| formula | case | theory | result |
|---|---|---|---|
| aqueous species V(NH3)(OH)(H2O)4²⁺ | spin-1 octahedral complex | ωB97M-V/SMD//B3LYP-D4 with no outer waters | IAO net charge q(V) 1.47 e; intrinsic atomic orbital charge on the ammonia ligand 0.25 e; mean IAO charge of the aqua ligands 0.18 e; hydroxide ligand IAO charge -0.43 e; intrinsic atomic orbital (IAO) charge of the most positive hydrogen 0.445 e; Nα − Nβ on V 2.01 |
| aqueous species V(C2H4O2)(OH)(H2O)4²⁺ | octahedral, triplet, ligand bound by 1 carboxyl O, protonated at carboxyl O; ligand, in any protonation state: acetate | ωB97M-V/SMD//B3LYP-D4 with no outer waters | IAO net charge q(V) 1.51 e; intrinsic atomic orbital charge on the acetate ligand 0.10 e; mean IAO charge of the aqua ligands 0.19 e; hydroxide ligand IAO charge -0.39 e; intrinsic atomic orbital (IAO) charge of the most positive hydrogen 0.449 e; Nα − Nβ on V 1.99 |